DFT results

Σ25 (534)[11-2] symmetric tilt grain boundary in bcc W by r2SCAN meta-GGA -> shortest W-W distance 2.52 Å